Calculated properties

SevenNet-0 (machine-learned potential) gives MgAs₂O₆ (P3̄1m) (remark: without LO-TO splitting) a highest-frequency Γ mode without LO–TO splitting of 717 cm^-1. HSE06 predicts that the Y-Sc-Cu compound Y₂ScCu (P4mm) (remark: without LO-TO splitting) has a highest-frequency Γ mode without LO–TO splitting of 196 cm^-1. r2SCAN predicts that B19 MoPt (-2.4% equibiaxial strain in (010), other strain components zero) (remark: without LO-TO splitting) has a highest-frequency Γ mode without LO–TO splitting of 251 cm^-1. optB88-vdW predicts that the Hf-Zr-Mo-Rh compound HfZrMoRh (P4mm) (remark: without LO-TO splitting) has a highest-frequency Γ mode without LO–TO splitting of 212 cm^-1. r2SCAN gives cesium sodium rhodium chloride (CsNa₂RhCl₆) (R3̄) (pressurized to 8 GPa) (remark: without LO-TO splitting) a highest-frequency Γ mode without LO–TO splitting of 357 cm^-1. r2SCAN predicts that titanium molybdenum silicide (Ti₃MoSi₂) (Fmm2) (+2% strain along the [010] axis, no transverse cell relaxation) (remark: without LO-TO splitting) has a highest-frequency Γ mode without LO–TO splitting of 453 cm^-1. PET-OMat-S (machine-learned potential) gives NiCo2Ga3 (P4/mmm) (remark: without LO-TO splitting) a highest-frequency Γ mode without LO–TO splitting of 234 cm^-1. PET-OMat-S (machine-learned potential) gives InGa₃As₂Sb₂ (R3m) ((112̄0) biaxial strain, ε = +3%) (remark: without LO-TO splitting) a highest-frequency Γ mode without LO–TO splitting of 225 cm^-1.